DFT results

orthorhombic SrBr3 (#59) by r2SCAN+rVV10 → E_form -1.78 eV atom⁻¹
tetragonal Cu4AuZn5 (#123) by r²SCAN → E_form -0.13 eV atom⁻¹